At the r2SCAN+rVV10 level, the neutral N self-interstitial in Hf3Zr2N5 in C2/m (pure-element reservoirs, 30-atom supercell) (remark: doubtful: it includes the strain energy of another functional's geometry) shows a defect formation energy of 2.29 eV.
According to r2SCAN, HfNbO4 in P-4m2 (remark: doubtful) has a DOS within ~0.4 eV of E_F of 0.518 states/eV per atom.
At the PBE level, ReMoO6 in P4/nmm shows a unit-cell parameter a of 5.347 Å and a lattice constant c of 7.689 Å.
According to PET-OMat-S+D3(BJ) (machine-learned potential), a nanosheet of β-indium monoselenide (layer count 2) has an energy of cleavage of 0.32 J/m².
At the PET-OMat-S (machine-learned potential) level, In3GaAl2As6 in Pm shows an average volume per atom of 26.5 Å³ per atom.
At the HSEsol level, cotunnite-type barium hydride(001) (7.8 Å thin film) shows an E_vac − E_CBM of 0.85 eV.
At the r2SCAN+rVV10 level, a nanosheet of manganese disulfide in P-1 (layer count 2) (remark: doubtful) shows a valence band maximum below the vacuum level of 5.86 eV.
At the PBEsol level, Ag replacing Mg (site 1 of 4) in Mg7ZnS8 in Cmmm (1 out of 21) shows a total spin moment per cell of 0.999 μ_B and a largest atomic spin magnetic moment of 0.211 μ_B.
According to r2SCAN, CaAl2Si2 in P-3m1 has a DOS within ~0.4 eV of E_F of 0.103 states/eV per atom.
At the PBE level, FePtGeSi in P21 (remark: doubtful) shows a calculated E_g of 0.00 eV.
At the SevenNet-l3i5+D3(BJ) (machine-learned potential) level, Se replacing Bi in lithium bismuthide in P63/mmc (1 out of 6) shows an energy of substitution of -1.36 eV.
At the PBEsol level, Ag3Cu3Sn2 in Pm shows a DOS within ~0.4 eV of E_F of 0.263 states/eV per atom.